- SrAuZn2Sn (space group I4mm), neutral Au vacancy, 25-atom cell, from the pure elements: vdW-DF-cx (remark: doubtful: it includes the strain energy of another functional's geometry) formation energy 1.34 eV
- Ca1 I1 N1 Sr1 (space group P-6m2, No. 187): r²SCAN lattice constant a 3.907 Å, lattice constant c 15.03 Å
- Cu1 La2 Mg4 Pt1 (space group Amm2, No. 38), Co on the Cu site, substitution level 1/4: TM density of states within about 0.4 eV of the Fermi level 0.592 states/eV per atom
- Ag1 O2 Rb1(100) (space group C2/c, No. 15), thickness t = 9.8 Å: HISS calculated band gap 2.78 eV
- Al1 Fr1 Po2(001) (space group C2/c, No. 15), thickness t = 12.3 Å: r²SCAN surface energy 0.28 J/m²
- As2 Bi1 Cd2 Ge2 P1 (space group C2, No. 5): GGA-PBEsol density 6.014 g/cm³, mean distance to the nearest neighbour 2.468 Å, lattice constant a 12.81 Å, lattice constant b 6.013 Å, lattice constant c 6.104 Å, β of the conventional cell 116.8 °
- C1 Ga2 N1 Ti4 (space group P-3m1, No. 164), Pb on the Ti site (next to 3 C), substitution level 1/16: rMS-RPBEl density of states within about 0.4 eV of the Fermi level 0.407 states/eV per atom
- Co3 Fe4 Ni2 Pt1(010) (space group Amm2, No. 38), thickness t = 3.6 Å: HSE net magnetic moment 2.11 μB per atom
- In1 Pd12 Y3 (space group P4/mmm, No. 123), neutral Y vacancy defect (site 1 of 2), 32-atom host supercell, chemical potentials taken from the elemental phases: r²SCAN formation energy 5.30 eV
- As1 Cs1 Pb1 (space group R3m, No. 160): PET-OMAD-S+D3(BJ) (machine-learned potential) elastic constant C44 19.49 GPa, Poisson's ratio (Hill average) 0.273, longitudinal speed of sound in a polycrystal 2.567 km/s, transverse speed of sound in a polycrystal 1.434 km/s, elastic Debye temperature 146.4 K
- Mo5RuAgAl (space group Pmm2), neutral Ag vacancy, 32-atom cell: r²SCAN mean outward shift of the defect site's first shell of neighbours -0.099 Å, largest shift of a host atom 0.107 Å
- Ni2 O7 P2 (space group C2/m, No. 12), neutral O vacancy defect (site 1 of 3), 33-atom host supercell, chemical potentials taken from the elemental phases: N12 (remark: not the ground state; doubtful: it includes the strain energy of another functional's geometry) formation energy 3.39 eV